DFT results

DFT (PBEsol) predicts that the (0001) ilmenite CdO3Sn surface (R-3, no. 148) (5.0 Å film) has an E_surf of 0.58 J/m2. Experiment gives N4Si3 (phase not stated) a mean surface energy of 1.8 J/m² (clean powder surface). optB88-vdW predicts that the (0001) β-N4Si3 surface (5.9 Å film) (remark: doubtful: it includes the strain energy of another functional's geometry) has an E_surf of 2.88 J/m2. SevenNet-l3i5 (machine-learned potential) predicts that the (10-10) trigonal ordered CuIn0.5Al0.5O2 surface (P-3m1, no. 164) (5.4 Å film) has an E_surf of 0.53 J/m2. LAK predicts that the (100) orthorhombic AlB2N3 surface (Imm2, no. 44) (4.1 Å film) (remark: doubtful: it includes the strain energy of another functional's geometry) has an E_surf of 2.13 J/m2. PET-OMAD-S (machine-learned potential) predicts that the (100) surface of HfNb2C3 (C2/m) (9.6 Å film) has an E_surf of 3.40 J/m2. rigid-ion Morse (force field) predicts that the (110) tetragonal ordered Si0.5Ge0.5O2 surface (I41md, no. 109) (8.6 Å film) has an E_surf of 1.87 J/m2. DFT (PBE) predicts that the (11-20) trigonal BiLaS3 surface (P3m1, no. 156) (4.6 Å film) has an E_surf of 0.29 J/m2. DFT (PBE) gives the (001) cubic MnSe surface (Fm-3m, no. 225) (10.5 Å film) (remark: not the ground state; doubtful: it includes the strain energy of another functional's geometry) an E_surf of 0.16 J/m2. DFT (PBEsol) gives the (0001) hexagonal Ba3GaN3 surface (P63/m, no. 176) (11.4 Å film) an E_surf of 0.41 J/m2. DFT (LDA) gives the (010) surface of InGa4As3Sb2 (Cm) (4.2 Å film) (remark: doubtful: it includes the strain energy of another functional's geometry) an E_surf of 0.56 J/m2. DFT (PBE) predicts that the (010) orthorhombic MoNbW surface (Fmm2, no. 42) (11.4 Å film) has an E_surf of 2.78 J/m2. PET-OMat-S (machine-learned potential) predicts that the (100) monoclinic ordered Sc0.8Al0.2N surface (C2/m, no. 12) (4.5 Å film) has an E_surf of 3.11 J/m2. DFT (r2SCAN) predicts that the (001) surface of B20 RhGe (P213) (4.8 Å film) (remark: doubtful: it includes the strain energy of another functional's geometry) has an E_surf of 1.12 J/m2. PET-OMAD-S (machine-learned potential) predicts that the (11-20) surface of BaSn5 (P6/mmm) (10.7 Å film) has an E_surf of 0.38 J/m2. BLYP+U predicts that the (101) tetragonal CuO surface (P42/mmc, no. 131) (5.0 Å film) (remark: doubtful: it includes the strain energy of another functional's geometry) has an E_surf of 0.26 J/m2. DFT (LDA) gives the (110) tetragonal AlNbRu2 surface (P4/mmm, no. 123) (8.7 Å film) an E_surf of 2.58 J/m2. PW91 gives the (001) tetragonal Ba2HfO4 surface (I4/mmm, no. 139) (20.4 Å film) (remark: doubtful: it includes the strain energy of another functional's geometry) an E_surf of 0.48 J/m2. DFT (PBEsol) predicts that the (110) surface of NbP (I41md) (5.9 Å film) has an E_surf of 2.48 J/m2. DFT (r2SCAN) predicts that the (11-20) hexagonal MoN3W2 surface (P-6m2, no. 187) (4.3 Å film) (remark: doubtful: it includes the strain energy of another functional's geometry) has an E_surf of 2.15 J/m2. In the lab, Cr (Im-3m) shows a mean surface energy of 2.3 J/m² (solid-vapor, at the melting point). PET-OMat-S (machine-learned potential) gives the (110) cubic Cr surface (Im-3m, no. 229) (10.1 Å film) an E_surf of 3.21 J/m2. optB88-vdW gives the (11-20) wurtzite MgSe surface (P63mc, no. 186) (4.2 Å film) (remark: doubtful: it includes the strain energy of another functional's geometry) an E_surf of 0.55 J/m2. Experiment gives In (I4/mmm) a mean surface energy of 0.6 J/m². DFT (PBE) predicts that the (111) surface of In (Im-3m) (6.6 Å film) has an E_surf of 0.34 J/m2. PET-MAD-S 1.6 (machine-learned potential) predicts that the (11-20) trigonal AuPdSn2 surface (P-3m1, no. 164) (4.2 Å film) has an E_surf of 0.70 J/m2. PBEsol+D3(BJ) predicts that the (11-20) rhombohedral ordered K2Se0.5Te0.5 surface (R-3m, no. 166) (8.3 Å film) (remark: doubtful: it includes the strain energy of another functional's geometry) has an E_surf of 0.38 J/m2. DFT (PBE) gives the (100) tetragonal BaCuFSb surface (P4/nmm, no. 129) (4.5 Å film) an E_surf of 0.37 J/m2. DFT (PBE) predicts that the (11-20) trigonal AlAs3GaIn surface (P3m1, no. 156) (4.1 Å film) (remark: doubtful: it includes the strain energy of another functional's geometry) has an E_surf of 0.42 J/m2. PET-OMat-S (machine-learned potential) gives the (010) monoclinic GeN4Si2 surface (P21/m, no. 11) (4.5 Å film) an E_surf of 2.50 J/m2. MACE-MPA-0+D3(BJ) (machine-learned potential) predicts that the (010) orthorhombic ordered Ba0.2Sr0.8O surface (Immm, no. 71) (10.4 Å film) has an E_surf of 0.68 J/m2. DFT (PBE) predicts that the (11-20) α-GaLiO2 surface (R-3m, no. 166) (7.3 Å film) (remark: doubtful: it includes the strain energy of another functional's geometry) has an E_surf of 1.49 J/m2. revPBE predicts that the (100) tetragonal ordered AlP0.8As0.2 surface (I-4, no. 82) (13.2 Å film) (remark: doubtful: it includes the strain energy of another functional's geometry) has an E_surf of 1.38 J/m2. In the lab, TeZn (F-43m) shows a surface energy of 0.56 J/m² ((110) face, fracture energy, fracture experiments). AM05 gives the (11-20) hexagonal TeZn surface (P63mc, no. 186) (8.6 Å film) an E_surf of 0.26 J/m2. PET-OMat-S (machine-learned potential) gives the (10-10) surface of MgAl (R-3m) (8.8 Å film) an E_surf of 0.69 J/m2.